- substitutional magnesium on an niobium site in a-NbN, average over sites: r²SCAN (remark: not checked against measurements; a learned potential made the glass; only 2 sites gave a value; sites were chosen for an easy hop of the host's atom) binding energy to a neighboring Nb vacancy (positive = attractive) 0.13 eV, migration barrier into a neighboring Nb vacancy 0.74 eV, difference in vacancy-mediated diffusion activation energy from Nb self-diffusion, taken as barrier difference less vacancy binding energy -1.60 eV